| crystal | space group | case | method | cell volume per atom [A^3/atom] |
|---|---|---|---|---|
| Ag4In2SnSb | Pmm2 | - | PBE | 22.7 |
| MgCd3Zn2O6 | P3m1 | P3m1 order with 12% unlike pairs | PBE | 14.6 |
| SrPbTi2O6 | I-42m | +1% uniaxial deformation along [001] | SevenNet-l3i5+D3(BJ) (machine-learned potential) | 12.2 |
| Sc5In2N7 | I4/mmm | (110) plane strained biaxially by -2% | PBE | 11.7 |
| cadmium metastannate (CdSnO3) | C2/m | - | PBEsol | 13.6 |
| Li5VP2O9 | I4/mcm | - | PBE | 10.0 |
| zinc tin nitride (ZnSnN2) | R3m | - | SevenNet-l3i5 (machine-learned potential) | 14.1 |
| AlB7As8 | Pmm2 | - | PBE+D3(BJ) | 18.3 |